Simulation summary

Task: estimate the r²SCAN result for Li2CdGe in F-43m, #216.
Answer: calculated density 4.95 g/cc, energy relative to competing phases 8 meV atom⁻¹ and cohesion energy 2.35 eV per atom

Q: What does HSE06 give for MgAl2Se4 in I-4, #82?
A: The theoretical band-gap energy is 3.72 eV.